First-principles data

Zr2TiNi4Si4 (Imm2) by PET-OMat-S (machine-learned potential) → K0 165 GPa